Calculated properties

According to PBEsol on HSE06 geometries, a silicon–molybdenum defect pair (Si_In–Mo_In) in cubic In2O3 (charge +2, spin 1, on the In site with 6 O at a mean 2.19 Å and the In site with 6 O at a mean 2.19 Å, about C1 symmetry, nucleus: In with 6 O at 2.16 to 2.33 Å, 3.41 Å from the atom with the most spin) (remark: the isotropic part lacks core polarization) has a Fermi contact hyperfine parameter a of ¹¹⁵In of 170 MHz and a ¹¹⁵In dipolar hyperfine coupling T (A∥ = A_iso + 2T) of 1.26 MHz.